## Σ5 (670)/(9-20)[001] asymmetric tilt grain boundary in fcc Al
r2SCAN + Landauer transport results
remark: this method missed its lab check
ASR (area-specific resistance): 0.442 fΩ m²
average reflection probability R for electrons incident from the (670) grain: 36.6 %
average reflection probability R for electrons incident from the (92̄0) grain: 40.1 %
Landauer conductance divided by cross-sectional area: 0.8676 ×10¹⁵ S/m²

## bcc V(110)/fcc Ir(111) interface, listed from the bottom up, matched at 15:14 surface cells, strained by up to 1.8%, close-packed rows parallel
LDA + Landauer transport results
remark: the same calculation in r2SCAN missed its lab check; an idealized interface; its magnetic state is unsure
ASR (area-specific resistance): 0.683 fΩ m²
mean electron reflectivity seen from the lower V: 60.9 %
average reflection probability R for electrons incident from the upper Ir side: 54.9 %
Landauer conductance divided by cross-sectional area: 0.8470 ×10¹⁵ S/m²